| Compound | System | Method | Remark | Result |
|---|---|---|---|---|
| amorphous indium gallium zinc oxide with an atomic ratio of In:Ga:Zn = 3:1:2 | O atom (bonded to 2 In and 2 Zn; 3.32 Å from the defect) at an O vacancy (charge 0; the missing O was bonded to 3 In; nearest metals In at 1.9 Å, In at 1.9 Å, In at 2.3 Å, Zn at 3.5 Å and Zn at 3.5 Å) | HSE06 on r²SCAN geometries | such values missed their lab check; a learned potential made the glass | quadrupole coupling C_Q of ¹⁷O 2.74 MHz |
| amorphous indium gallium zinc oxide with an atomic ratio of In:Ga:Zn = 1:2:1 | O atom (bonded to 1 In, 1 Ga and 1 Zn; 3.59 Å from the defect) at an O vacancy (charge +2; the missing O was bonded to 2 In, 1 Ga and 1 Zn; nearest metals Ga at 2.1 Å, In at 2.3 Å, Zn at 2.6 Å, In at 3.1 Å and Zn at 3.3 Å) | r2SCAN | such values missed their lab check; a learned potential made the glass | quadrupole coupling C_Q of ¹⁷O 5.35 MHz; field-gradient asymmetry η 0.36 |
| a-InZnO (In:Zn = 2:1) | O atom (bonded to 2 In and 2 Zn; 3.42 Å from the defect) at an O vacancy holding one H (charge -1; as H on metal; the missing O was bonded to 4 In; nearest metals In at 2.0 Å, In at 2.2 Å, In at 2.3 Å, In at 2.6 Å and Zn at 3.5 Å) | r2SCAN | such values missed their lab check; a learned potential made the glass; it may ionize in a larger cell; metals trap two of the electrons, and in HSE06 such forms are almost never as stable as charge +1 | quadrupole coupling C_Q of ¹⁷O -2.14 MHz; field-gradient asymmetry η 0.61 |
| a-InGaO (In:Ga = 1:1) | O atom (bonded to 4 In; 3.12 Å from the defect) at an O vacancy holding one H (charge +1; as H on metal; the missing O was bonded to 2 In and 1 Ga; nearest metals Ga at 1.7 Å, In at 2.2 Å, In at 2.3 Å, In at 3.6 Å and In at 3.7 Å) | LAK on r²SCAN geometries | such values missed their lab check; a learned potential made the glass | quadrupole coupling C_Q of ¹⁷O -1.72 MHz |
| amorphous indium gallium zinc oxide with an atomic ratio of In:Ga:Zn = 2:1:2 | O atom (neighbours Ga at 1.93 Å (which has 4 O), Ga at 1.95 Å (3 O), Zn at 2.01 Å (4 O), In at 2.55 Å (6 O); 3.16 Å from the defect) at interstitial H (charge -1; as H on metal; nearest metals Ga at 1.6 Å, Ga at 1.9 Å, Zn at 3.1 Å, In at 3.1 Å and Ga at 3.4 Å) | r2SCAN | such values missed their lab check; a learned potential made the glass; usually not the lowest form at this charge; includes a lasting rearrangement of the glass | quadrupole coupling C_Q of ¹⁷O 4.67 MHz; field-gradient asymmetry η 0.18 |
| a-InGaO (In:Ga = 3:1) | O atom (bonded to 4 In; 2.35 Å from the defect) at an O vacancy (charge +2; the missing O was bonded to 3 In and 1 Ga; nearest metals In at 2.1 Å, In at 2.2 Å, In at 2.6 Å, Ga at 2.6 Å and In at 3.6 Å) | r2SCAN | such values missed their lab check; a learned potential made the glass | quadrupole coupling C_Q of ¹⁷O -1.19 MHz; field-gradient asymmetry η 0.55 |
| amorphous indium gallium zinc oxide with an atomic ratio of In:Ga:Zn = 1:3:2 | O atom (bonded to 1 In, 1 Ga and 2 Zn; 3.82 Å from the defect) at an O vacancy (charge 0; the missing O was bonded to 2 In, 1 Ga and 1 Zn; nearest metals In at 1.8 Å, Zn at 1.9 Å, In at 2.3 Å, Zn at 3.2 Å and Ga at 3.2 Å) | LAK on r²SCAN geometries | such values missed their lab check; a learned potential made the glass; includes a lasting rearrangement of the glass | quadrupole coupling C_Q of ¹⁷O -2.35 MHz |
| amorphous In-Zn oxide (In:Zn = 5:1) | O atom (bonded to 3 In and 1 Zn; 2.97 Å from the defect) at an O vacancy (charge +2; the missing O was bonded to 4 In; nearest metals In at 1.8 Å, In at 2.4 Å, In at 2.9 Å, In at 3.0 Å and Zn at 3.2 Å) | LAK on r²SCAN geometries | such values missed their lab check; a learned potential made the glass | quadrupole coupling C_Q of ¹⁷O -2.71 MHz |
| a-InZnO (In:Zn = 1:1) | O atom (bonded to 2 In and 2 Zn; 3.74 Å from the defect) at an O vacancy with one H 2.3 Å away (charge -1; as H on metal; the missing O was bonded to 1 In and 3 Zn; the metals nearest to the vacant site are In at 1.5 Å, Zn at 1.7 Å, Zn at 1.9 Å, Zn at 2.4 Å and Zn at 3.4 Å) | r2SCAN | such values missed their lab check; a learned potential made the glass; it may ionize in a larger cell; metals trap two of the electrons, and in HSE06 such forms are almost never as stable as charge +1 | quadrupole coupling C_Q of ¹⁷O 3.55 MHz; field-gradient asymmetry η 0.48 |
| a-GaZnO (Ga:Zn = 1:5) | O atom (bonded to 1 Ga and 3 Zn; 3.32 Å from the defect) at interstitial H (charge +1; as a hydroxyl; nearest metals Ga at 2.4 Å, Zn at 2.4 Å, Zn at 2.5 Å, Ga at 2.6 Å and Zn at 2.7 Å) | r2SCAN | such values missed their lab check; a learned potential made the glass | quadrupole coupling C_Q of ¹⁷O 3.77 MHz; field-gradient asymmetry η 0.27 |
| am-Ga₂O₃ | O atom (neighbours Ga at 1.91 Å (which has 5 O), Ga at 1.92 Å (4 O), Ga at 1.96 Å (4 O); 2.16 Å from the defect) at an O vacancy (charge +2; the missing O was bonded to 3 Ga; nearest metals Ga at 1.9 Å, Ga at 2.4 Å, Ga at 2.7 Å, Ga at 3.0 Å and Ga at 3.2 Å) | HSE06 on r²SCAN geometries | such values missed their lab check; a learned potential made the glass | quadrupole coupling C_Q of ¹⁷O 6.87 MHz; field-gradient asymmetry η 0.37 |
| amorphous indium gallium zinc oxide with an atomic ratio of In:Ga:Zn = 2:3:1 | O atom (bonded to 1 In and 2 Ga; 2.79 Å from the defect) at interstitial H (charge +1; as a hydroxyl; nearest metals Ga at 2.5 Å, In at 2.6 Å, In at 2.8 Å, In at 2.8 Å and In at 3.1 Å) | r2SCAN | such values missed their lab check; a learned potential made the glass | quadrupole coupling C_Q of ¹⁷O 4.99 MHz; field-gradient asymmetry η 0.03 |
| amorphous In-Ga-Zn oxide (In:Ga:Zn = 3:2:1) | O atom (bonded to 3 In and 1 Ga; 2.95 Å from the defect) at an O vacancy holding one H (charge -1; as H on metal; the missing O was bonded to 2 In and 1 Ga; nearest metals Ga at 1.7 Å, In at 1.8 Å, In at 2.2 Å, Ga at 3.1 Å and Ga at 3.4 Å) | HSE06 on r²SCAN geometries | such values missed their lab check; a learned potential made the glass; it may ionize in a larger cell; metals trap two of the electrons, and in HSE06 such forms are almost never as stable as charge +1 | quadrupole coupling C_Q of ¹⁷O 3.72 MHz |
| amorphous indium gallium zinc oxide with an atomic ratio of In:Ga:Zn = 1:4:1 | O atom (bonded to 1 In and 2 Ga at 1.81 to 2.13 Å), no defects, quench #4 | HSE06 on r²SCAN geometries | such values missed their lab check; a learned potential made the glass | quadrupole coupling C_Q of ¹⁷O 6.66 MHz |
| amorphous In-Zn oxide (In:Zn = 1:5) | O atom (bonded to 1 In and 3 Zn; 3.91 Å from the defect) at interstitial H (charge +1; as a hydroxyl; nearest metals Zn at 2.4 Å, Zn at 2.6 Å, Zn at 2.6 Å, Zn at 2.8 Å and Zn at 2.9 Å) | HSE06 on r²SCAN geometries | such values missed their lab check; a learned potential made the glass; includes a lasting rearrangement of the glass | quadrupole coupling C_Q of ¹⁷O -2.14 MHz |
| amorphous indium gallium zinc oxide with an atomic ratio of In:Ga:Zn = 4:1:1 | O atom (bonded to 3 In and 1 Ga at 1.88 to 2.61 Å), no defects, quench #6 | HSE06 on r²SCAN geometries | such values missed their lab check; a learned potential made the glass; the sign means little, as η is near 1 | quadrupole coupling C_Q of ¹⁷O 2.09 MHz |